B3LYP-D4/C-PCM run on second saddle point along the reaction path for Ga–P bond rupture by H₃PO₄ in water-solvated Ga(OH)₂(H₂O)-PH₂ (cluster model for GaP), no further explicit waters, etchant at 1 mol/L, a path on which the metal first binds the new group; at this point: 3 H transfers finished: Ga–P(leaving group) distance = 2.352 angstrom, absolute value of the imaginary frequency = 1140 1/cm